zinc(II) oxide, +1% equibiaxial strain in (0001), other strain components zero by Tersoff (force field) → strain energy 2.369 meV per atom, average in-plane stress (tensile positive) 3.155 GPa